Simulation summary

Calculations on B7Br3Cl3CoMnMo4N7NiS7Se in P3 with HSE06 yield a calculated lowest direct bandgap of 1.31 eV.